Calculated properties

Calculations on the magnesium phosphide Mg3P2 (P-3m1, trigonal) with HSE06 hybrid DFT yield a calculated smallest direct gap of 2.616 eV. Measurements on Mg3P2 (Ia-3) find a band gap of 1.6 eV (approximate value). Calculations on TaAsO5 (Pnma, orthorhombic) (shear strain of +1.2% between the [100] and [001] directions) with HSE06@PBE yield a calculated smallest direct gap of 4.915 eV. With HSE06 hybrid DFT, we obtain for SnGe3Te4 (C2/m, monoclinic) a calculated smallest direct gap of 0.470 eV. Calculations on BiSbTe3 (R3m) with r²SCAN+rVV10 yield a calculated smallest direct gap of 0.461 eV. Calculations on Sn2OF2 (C2/m) (-1% biaxial strain in the (001) plane) with HSE06@PBE yield a calculated smallest direct gap of 3.347 eV. With HSEsol, we obtain for the strontium tin titanium oxide Sr2SnTiO6 (P4/mmm, tetragonal) a calculated smallest direct gap of 3.728 eV. Calculations on GeSiN2O (P21, monoclinic) (+2.4% (001) biaxial strain) with HSE06@PBE yield a calculated smallest direct gap of 5.015 eV. With GW (G0W0@PBEsol), we obtain for alpha-LiAlO2 (R-3m, rhombohedral) (+2.4% (0001) biaxial strain) a calculated smallest direct gap of 8.624 eV. Calculations on Sr3ZrHf2O9 (P4/mmm) (+1.5% biaxial strain in the (001) plane) with r2SCAN meta-GGA yield a calculated smallest direct gap of 4.223 eV. Calculations on cubic perovskite CaZrO3 with GW (G0W0@LDA) yield a calculated smallest direct gap of 5.591 eV. Calculations on Ge4SSe2Te (Pm, monoclinic) (-0.75% [010] uniaxial strain) with B3PW91 yield a calculated smallest direct gap of 1.640 eV. With DFT (PBEsol), we obtain for a two-dimensional (2D) nanosheet of HfSeTe (biaxial strain ε∥ = +6%) a calculated smallest direct gap of 0.847 eV.